When BeZr$_{4}$B$_{7}$ (No. 191) is calculated with DFT-r2SCAN, the r2SCAN electron-phonon resistivity at room temperature in the lowest-resistivity direction, including any SOC correction is 7.31 uOhm cm.

We ran DFT-r2SCAN on Zn$_{2}$Cu$_{3}$Ni (No. 47) and found that its bulk modulus B is 155 GPa.

We ran DFT-HSE06 on K$_{6}$Ta$_{3}$Nb$_{3}$O$_{24}$B$_{4}$ (No. 189) and found that its theoretical electronic band gap is 3.83 eV.

When the (1 0 1) face of carbon diselenide (CSe$_{2}$) (No. 64) is calculated with r2SCAN+rVV10, the surface energy σ is 0.14 J/m².

When VLa$_{2}$LiO$_{6}$ (No. 14) is calculated with DFT-HSE06, the theoretical direct band gap is 3.29 eV.

We ran r2SCAN+rVV10 on SnGa$_{2}$Re (No. 136) and found that its theoretical electronic band gap is 0.28 eV.

When AlSc$_{2}$Si$_{2}$ (No. 127) (spin-orbit: if heavy) is calculated with DFT-r2SCAN, the r2SCAN electron-phonon resistivity at room temperature in the lowest-resistivity direction, including any SOC correction is 23.84 uOhm cm, the ρ$_{max}$/ρ$_{min}$ over directions (r2SCAN, SOC-corrected where applicable) is 1.20, the r2SCAN Ziman electron-phonon resistivity at 77 K, SOC-corrected where applicable is 2.36 uOhm cm, the (1/ρ)(dρ/dT) of the phonon-limited resistivity at room temperature in r2SCAN with any SOC correction is 0.408 % per K, the r2SCAN Drude scattering time τ of electrons at room temperature, including any SOC correction is 16.5 fs and the unscreened free-carrier plasma energy (r2SCAN meta-GGA, any SOC correction included) is 3.33 eV.

When lanthanum tantalate (LaTaO$_{4}$) (No. 13) is calculated with r2SCAN, Reuss's bound at 300 K, the bulk modulus (Reuss bound) at room temperature calculated with r²SCAN is 135.5 GPa.

When Fe$_{2}$O$_{3}$CF$_{4}$ (No. 14) is calculated with r2SCAN+U+rVV10, the elastic shear modulus is 22 GPa and the E is 53 GPa.

When BiSnPtIrHf$_{2}$ (No. 25) is calculated with DFT-HSE06, the theoretical electronic band gap is 1.04 eV.

When PtPd$_{3}$Rb$_{2}$Se$_{6}$ (No. 164) is calculated with r2SCAN+rVV10, the ρ is 6.08 g/cm^3, the formation energy with respect to competing phases is 8 meV atom⁻¹ and the cohesive energy is 3.81 eV atom⁻¹.

When LiMg2Ag (Fm-3m) is calculated with DFT-r2SCAN, the electrical resistivity of a square nanowire 8 nm wide at room temperature (r2SCAN) is 15.6 uOhm cm.

When corundum-type Mg4Ta2O9 (P-3c1) is calculated with DFT-HSE06, the theoretical direct band gap is 5.97 eV and the theoretical E$_{g}$ (with SOC) is 5.91 eV.

When GeS (orthorhombic, Pnma) is measured, the formation enthalpy is -69 kJ/mol. When cubic germanium monosulfide (No. 225) is calculated with DFT-r2SCAN, the E$_{form}$ is -0.14 eV atom⁻¹.

We ran r2SCAN+rVV10 on Tl$_{2}$SiTe$_{4}$ (No. 14) and found that its magnetic moment is 0.00 Bohr magnetons per atom.

We ran DFT-r2SCAN on Sc3Ge2SbTe8 (C2/m) (remark: without LO-TO splitting) and found that its highest phonon wavenumber at q = 0 (without LO–TO splitting) is 230 cm-1.